DFT results

- NaLiS [#129]: r2SCAN highest phonon frequency 483 cm-1, highest longitudinal phonon frequency at gamma 482 cm-1, mean phonon frequency 240 cm-1, Debye temperature of the mean phonon frequency 461 K, widest phonon gap 9 cm-1, zero point energy 44.6 meV/atom
- BaTeF6 [#43]: r2SCAN highest phonon frequency 628 cm-1, mean phonon frequency 239 cm-1, Debye temperature of the mean phonon frequency 458 K, widest phonon gap 66 cm-1, zero point energy 44.4 meV/atom, isochoric specific heat at 298 K 0.457 J/(g K)
- Ge2TeSe [Pm]: r²SCAN+rVV10 (remark: may be too low, without LO-TO splitting) highest phonon frequency 204 cm-1
- zircon-type yttrium phosphate: r2SCAN highest phonon frequency 1184 cm-1, highest longitudinal phonon frequency at gamma 1184 cm-1, mean phonon frequency 485 cm-1, Debye temperature of the mean phonon frequency 931 K, widest phonon gap 301 cm-1, zero point energy 90.2 meV/atom
- BaGa2Se2S2 [#66]: r²SCAN+rVV10 highest phonon frequency 371 cm-1, mean phonon frequency 173 cm-1, Debye temperature of the mean phonon frequency 332 K, widest phonon gap 10 cm-1, zero point energy 32.2 meV/atom, isochoric specific heat at 298 K 0.325 J/(g K)
- marcasite-type iron diselenide: r2SCAN highest phonon frequency 353 cm-1, highest longitudinal phonon frequency at gamma 353 cm-1, mean phonon frequency 220 cm-1, Debye temperature of the mean phonon frequency 422 K, widest phonon gap 0 cm-1, zero point energy 40.9 meV/atom [experiment: Debye temperature = 366 K (calorimetric)]
- 2H-molybdenum diselenide: r²SCAN+rVV10 highest phonon frequency 356 cm-1, mean phonon frequency 204 cm-1, Debye temperature of the mean phonon frequency 391 K, widest phonon gap 28 cm-1, zero point energy 37.9 meV/atom, isochoric specific heat at 298 K 0.269 J/(g K)
- gamma-trititanium pentoxide [#15]: r²SCAN+U (remark: has imaginary modes; may be too low, without LO-TO splitting) highest phonon frequency 743 cm-1
- NaReCl6 [#12]: r²SCAN+rVV10 (remark: has imaginary modes; may be too low, without LO-TO splitting) highest phonon frequency 380 cm-1
- titanium silicon carbide MAX phase: r2SCAN highest phonon frequency 705 cm-1, mean phonon frequency 390 cm-1, Debye temperature of the mean phonon frequency 749 K, widest phonon gap 122 cm-1, zero point energy 72.6 meV/atom, isochoric specific heat at 298 K 0.564 J/(g K) [experiment: Debye temperature = 700 K]
- Mg2FeRuO6 [R3]: r²SCAN+U highest phonon frequency 726 cm-1, highest longitudinal phonon frequency at gamma 716 cm-1, mean phonon frequency 388 cm-1, Debye temperature of the mean phonon frequency 744 K, widest phonon gap 54 cm-1, zero point energy 72.1 meV/atom
- Sr2FeAl3O8 [#4]: r²SCAN+U highest phonon frequency 899 cm-1, highest longitudinal phonon frequency at gamma 897 cm-1, mean phonon frequency 401 cm-1, Debye temperature of the mean phonon frequency 770 K, widest phonon gap 19 cm-1, zero point energy 74.7 meV/atom
- CdThMo3O12 [#176]: r2SCAN highest phonon frequency 991 cm-1, mean phonon frequency 366 cm-1, Debye temperature of the mean phonon frequency 701 K, widest phonon gap 338 cm-1, zero point energy 68.0 meV/atom, isochoric specific heat at 298 K 0.389 J/(g K)
- YSbO4 [#14]: r2SCAN highest phonon frequency 796 cm-1, highest longitudinal phonon frequency at gamma 796 cm-1
- Sr2Pt(OH)8 [#14]: r2SCAN highest phonon frequency 3762 cm-1, mean phonon frequency 900 cm-1, Debye temperature of the mean phonon frequency 1726 K, widest phonon gap 1674 cm-1, zero point energy 167.3 meV/atom, isochoric specific heat at 298 K 0.535 J/(g K)
- Sr2InGaO5 [#36]: r2SCAN highest phonon frequency 671 cm-1, highest longitudinal phonon frequency at gamma 668 cm-1, mean phonon frequency 299 cm-1, Debye temperature of the mean phonon frequency 573 K, widest phonon gap 13 cm-1, zero point energy 55.6 meV/atom
- WMoSeS3 [P3m1]: r²SCAN+rVV10 highest phonon frequency 468 cm-1, highest longitudinal phonon frequency at gamma 468 cm-1, mean phonon frequency 267 cm-1, Debye temperature of the mean phonon frequency 512 K, widest phonon gap 35 cm-1, zero point energy 49.6 meV/atom
- gadolinium pyrosilicate [#14]: r2SCAN highest phonon frequency 1126 cm-1, highest longitudinal phonon frequency at gamma 1126 cm-1, mean phonon frequency 435 cm-1, Debye temperature of the mean phonon frequency 835 K, widest phonon gap 167 cm-1, zero point energy 80.9 meV/atom
- cryolite-type sodium hexafluorochromate(III): r²SCAN+U highest phonon frequency 614 cm-1, highest longitudinal phonon frequency at gamma 614 cm-1, mean phonon frequency 266 cm-1, Debye temperature of the mean phonon frequency 511 K, widest phonon gap 86 cm-1, zero point energy 49.6 meV/atom
- ZnTiF6 [R-3]: r2SCAN highest phonon frequency 721 cm-1, highest longitudinal phonon frequency at gamma 716 cm-1, mean phonon frequency 292 cm-1, Debye temperature of the mean phonon frequency 560 K, widest phonon gap 97 cm-1, zero point energy 54.3 meV/atom
- ZnInAlO4 [#63]: r2SCAN highest phonon frequency 865 cm-1, highest longitudinal phonon frequency at gamma 865 cm-1, mean phonon frequency 383 cm-1, Debye temperature of the mean phonon frequency 735 K, widest phonon gap 0 cm-1, zero point energy 71.3 meV/atom
- indium(III) selenide [#164]: r²SCAN+rVV10 (remark: has imaginary modes; may be too low, without LO-TO splitting) highest phonon frequency 211 cm-1
- Zr3Pd4Bi4 [#121]: r2SCAN highest phonon frequency 202 cm-1, highest longitudinal phonon frequency at gamma 202 cm-1, mean phonon frequency 130 cm-1, Debye temperature of the mean phonon frequency 249 K, widest phonon gap 9 cm-1, zero point energy 24.2 meV/atom
- Ta5Ga3 [#140]: r2SCAN highest phonon frequency 297 cm-1, mean phonon frequency 157 cm-1, Debye temperature of the mean phonon frequency 301 K, widest phonon gap 0 cm-1, zero point energy 29.1 meV/atom, isochoric specific heat at 298 K 0.170 J/(g K)